When K5AuO2Te [P4/mmm] is calculated with r²SCAN+rVV10, the average second-order on-site IFC of K atoms is 37 N/m, the average second-order on-site IFC of Au atoms is 207 N/m, the average second-order on-site IFC of O atoms is 139 N/m and the average second-order on-site IFC of Te atoms is 44 N/m.
When rock-salt GaTe [Fm-3m] is calculated with r2SCAN, the average second-order on-site IFC of Ga atoms is 40 N/m and the average second-order on-site IFC of Te atoms is 62 N/m.